Q: What does r2SCAN+rVV10 shifted to the HSE06 gap give for Na2YScTe4 (P2/m)?
A: The index of refraction at 589 nm for light polarized perpendicular to the ab-plane is 2.84, the RI at 589 nm (along b) is 3.32 and the index of refraction along a at a wavelength of 589 nm is 3.35.

Task: estimate the r2SCAN+rVV10 shifted to the HSE06 gap result for (NH4)2S2O5 (Pnma).
Answer: index of refraction along a at a wavelength of 589 nm 1.74, RI at 589 nm (along b) 1.70 and nc(589 nm) 1.67

Task: estimate the r2SCAN+rVV10 shifted to the HSE06 gap result for KNa4GeAs3 (Pnma).
Answer: index of refraction along a at a wavelength of 589 nm 3.49, RI at 589 nm (along b) 2.49 and nc(589 nm) 3.76

Task: estimate the r2SCAN+rVV10 shifted to the HSE06 gap result for C11H9N3O4 (P2_1/m).
Answer: RI at 589 nm (along b) 1.66, refractive index at 589 nm for light polarized at 56° to a 1.76 and refractive index n for 589 nm light polarised at 28° to the c axis 1.96

Task: estimate the r2SCAN+rVV10 shifted to the HSE06 gap result for C3H6N7NaO2 (C2/c).
Answer: nc(589 nm) 1.44, RI at 589 nm (along b) 1.74 and index of refraction for 589 nm light polarized perpendicular to the bc-plane 1.83

Task: estimate the r2SCAN+rVV10 shifted to the HSE06 gap result for SrYAuSe3 (Cmcm).
Answer: index of refraction along a at a wavelength of 589 nm 3.08, RI at 589 nm (along b) 2.99 and nc(589 nm) 3.09

Task: estimate the r2SCAN+rVV10 shifted to the HSE06 gap result for NaMgPuCl6 (P-31c).
Answer: n(E ⊥ c) at 589 nm 1.70 and nc(589 nm) 1.66

Task: estimate the r2SCAN shifted to the HSE06 gap result for Tb3Si2O6Cl5 (C2/m).
Answer: refractive index at 589 nm for light polarized at 7° to a 1.73, index of refraction at 589 nm almost perpendicular to the ab-plane 1.74 and RI at 589 nm (along b) 1.79

Q: What does r2SCAN+rVV10 shifted to the HSE06 gap give for Ag3BiTe3 (R-3)?
A: The n(E ⊥ c) at 589 nm is 4.69 and the nc(589 nm) is 5.74.

Q: What does r2SCAN+rVV10 shifted to the HSE06 gap give for PtS2Cl2 (C2/m)?
A: The refractive index at 589 nm for light polarized at 19° to a is 2.93, the RI at 589 nm (along b) is 4.57 and the refractive index n for 589 nm light polarised at 10° to the c axis is 5.49.

Q: What does r2SCAN+U shifted to the HSE06 gap give for Ba3Hf2MoO9 (C2/m)?
A: The refractive index at 589 nm for light polarized at 43° to a is 2.22, the refractive index n for 589 nm light polarised at 44° to the c axis is 2.27 and the RI at 589 nm (vibration direction 4° from b) is 2.27.

Task: estimate the r2SCAN+rVV10 shifted to the HSE06 gap result for Tl3LaPr2Te6 (C2/m).
Answer: index of refraction at 589 nm for light polarized perpendicular to the ab-plane 3.42, index of refraction along a at a wavelength of 589 nm 3.43 and RI at 589 nm (along b) 3.43

Q: What does r2SCAN shifted to the HSE06 gap give for Sr3TbRhO6 (R-3c)?
A: The n(E ⊥ c) at 589 nm is 2.04 and the nc(589 nm) is 2.17.

Task: estimate the r2SCAN+U shifted to the HSE06 gap result for V2O3F (Amm2).
Answer: index of refraction along a at a wavelength of 589 nm 2.94, RI at 589 nm (along b) 3.23 and nc(589 nm) 2.89

Q: What does r2SCAN+U+rVV10 shifted to the HSE06 gap give for CsPb2TiCl8 (P-1)?
A: The refractive index at 589 nm nearly normal to the ac plane is 1.92, the refractive index at 589 nm for light polarized at 33° to a is 1.98 and the refractive index n for 589 nm light polarised at 32° to the c axis is 1.99.

Q: What does r2SCAN+rVV10 shifted to the HSE06 gap give for Sm2Te2S (Cmcm)?
A: The index of refraction along a at a wavelength of 589 nm is 4.07, the RI at 589 nm (along b) is 3.36 and the nc(589 nm) is 3.28.